First-principles data

triclinic Ba₇Ag(BO₃)₆ in P-1 was studied in r2SCAN meta-GGA, where its electron effective mass equals 8.10 electron masses. Within r²SCAN+U, triclinic NiV₂(PO₄)₃ in P-1 is found to have an electron effective mass of 12.00 electron masses. trigonal Sr₅Bi₂Te₂S₆ in P-3m1 was studied in r²SCAN+rVV10, where its electron effective mass equals 0.27 electron masses. Within r2SCAN meta-GGA, tetragonal Ce₃PN₅ in I4/mcm is found to have an electron effective mass of 8.30 electron masses. trigonal ordered MgSe₀.₅S₀.₅ in P3m1 was studied in r2SCAN meta-GGA, where its electron effective mass equals 0.26 electron masses. Within r²SCAN+U+rVV10, trigonal CsDyMnBr₆ in P312 is found to have an electron effective mass of 2.30 electron masses. Within r²SCAN+rVV10, BaAg2SnSe2S2 in C2 is found to have an electron effective mass of 0.29 electron masses. trigonal BaCrOsO₆ in P312 was studied in r2SCAN meta-GGA, where its electron effective mass equals 0.95 electron masses. Within r2SCAN meta-GGA, rhombohedral Na₂TlInF₆ in R3 is found to have an electron effective mass of 0.83 electron masses. Within r²SCAN+rVV10, BaCd2P2 in P-3m1 is found to have an electron effective mass of 0.19 electron masses. monoclinic PZT 80/20 (Pb₅Zr₄TiO₁₅) in Cm was studied in r2SCAN meta-GGA, where its electron effective mass equals 3.20 electron masses. Within r2SCAN meta-GGA, triclinic Li₃Zr₄F₁₉ in P-1 is found to have an electron effective mass of 46.00 electron masses. Within r2SCAN meta-GGA, rhombohedral SrCaIn₄O₈ in R3m is found to have an electron effective mass of 0.24 electron masses. Within r2SCAN meta-GGA, orthorhombic Bi₂CdGeO₆ in Pbcn is found to have an electron effective mass of 0.40 electron masses. Within r²SCAN+rVV10, Ca2SbBr in C2/c is found to have an electron effective mass of 0.43 electron masses. monoclinic Mg₂TiTa₂O₈ in C2/c was studied in r²SCAN+U, where its electron effective mass equals 4.10 electron masses. Within r2SCAN meta-GGA, tetragonal Li₂HfTiIr₂Ge₂ in P-4m2 is found to have an electron effective mass of 0.88 electron masses. Rb2KZn2F7 in I4/mmm was studied in r2SCAN meta-GGA, where its electron effective mass equals 0.49 electron masses. trigonal BaMg₅Bi₄ in P-3m1 was studied in r²SCAN+rVV10, where its electron effective mass equals 0.31 electron masses. cubic Ba₂CrNbO₆ in Fm-3m was studied in r²SCAN+U, where its electron effective mass equals 0.73 electron masses. Within r²SCAN+rVV10, orthorhombic Fr₃BrF₂ in Immm is found to have an electron effective mass of 0.36 electron masses. C15H14Cl2FNO3 in P-1 was studied in r²SCAN+rVV10, where its electron effective mass equals 17.00 electron masses. C22H30N2O12 in P-1 was studied in r²SCAN+rVV10, where its electron effective mass equals 6.00 electron masses. Within r2SCAN meta-GGA, trigonal TlLu(SeO₄)₂ in P-3m1 is found to have an electron effective mass of 0.61 electron masses.